Simulation summary

When trigonal InAlTeO6 [P312, no. 149] is calculated with r2SCAN meta-GGA, the hole mass in the heaviest direction is 17.04 mₑ and the holes' distance to the next band at their edge is 0.56 eV.
We ran DFT (PBEsol) on K3Ni2P2 [C2/m] and found that its density is 3.02 g/cm³ and its states at Fermi level is 0.50 per eV per atom.
We ran HSE06 hybrid DFT on YBi2O3Cl3 [P21/m] and found that its computed least direct gap is 4.38 eV.
We ran DFT (PBEsol) on rocksalt nickel hydride and found that its phonon-limited resistivity at 300 K along the best direction is 4.18 μΩ cm, its ratio of the highest to the lowest resistivity by direction is 1.00 and its resistivity at 300 K of a square wire 8 nm wide is 14.5 μΩ cm.